NbPt2 (No. 71) | rMS-RPBEl | DOS within ~0.4 eV of EF 0.544 states/eV per atom
CoRuNiAl (No. 123), 2 + 2 superlattice | TM | net magnetization 0.4 μ_B/atom
W4Ni (I4/m) | PBEsol | DOS within ~0.4 eV of EF 0.961 states/eV per atom
delafossite CuScO2 (No. 166) | MS2 | median optical transition energy 5.470 eV
Sc3TiNiPt (No. 51), 2 + 2 superlattice | PBEsol | calculated density 6.939 g/cm3 | ⟨dNN⟩ 2.747 angstrom | cell parameter a 4.543 angstrom | lattice parameter b 10.05 angstrom | unit-cell parameter c 9.156 angstrom | average distance from Ni to its 13 nearest neighbors 2.905 angstrom
Ta2Ni3 (No. 129) | revTPSS | DOS within ~0.4 eV of EF 0.521 states/eV per atom
InGaV2O8 (No. 3), 1 + 1 superlattice | r²SCAN | hole effective mass (harmonic mean over directions) 1.198 m_0
MgCdY6Al4 (No. 123), 2 + 2 superlattice | OFR2 | DOS within ~0.4 eV of EF 0.566 states/eV per atom
Na2TiAlTe4 (No. 164), 1 + 1 superlattice | r²SCAN+SOC | calculated bandgap energy 0.0 eV
Co2PdNi3 (P3m1) | PET-OMat-S (machine-learned potential) | C44 73.76 GPa | Γ-point frequency of the computational cell's topmost phonon branch 280.1 cm-1 | Poisson's ratio from the Hill-averaged bulk and shear moduli 0.295 | longitudinal acoustic velocity (polycrystalline average) 5.644 km/s | transverse wave speed cT in a polycrystalline solid 3.041 km/s | θD from elastic constants 445.2 K
BaNi3 (No. 166) | PET-OMat-S (machine-learned potential) | average volume per atom 20 Å³ per atom
MnSeTe, sheet, two layers, parallel, Se over Te | LDA | DOS within ~0.2 eV of EF 0.671 states/eV per atom | spin polarization P close to the Fermi level -15.64 % | largest atomic spin magnetic moment 2.828 μ_B
HfTaTe2Se2 (No. 8) | HSE06 | calculated bandgap energy 0.0 eV
CdBr2, sheet, two layers, parallel, Br over a deeper Br | rev-vdW-DF2 | calculated bandgap energy 2.9 eV
Ag2InGaO4 (P2/m), 1 + 1 superlattice | HSE06 | average distance from In to its 6 nearest neighbors 2.160 angstrom | average distance from Ga to its 6 nearest neighbors 2.029 angstrom
Rb2CuAuC4 (No. 123), 1 + 1 superlattice | AM05 | B0 32 GPa